{"compound": "Hf1 Si2", "space_group": "Cmcm, #63", "system": "freestanding 0.73 nm (001) film, 4-atomic-layer film with current flowing along [100] at 300 K", "method": "PBEsol + non-self-consistent spin-orbit coupling on rescaled r2SCAN geometries", "remark": "not checked against measurements", "ballistic conductance per width [G₀/nm]": 4.06, "ballistic conductance per cross-sectional area [×10¹⁵ S/m²]": 0.434, "ratio to the bulk's ballistic conductance per area": 1.18, "ratio to the bulk's conductivity (at the same constant relaxation time)": 0.902}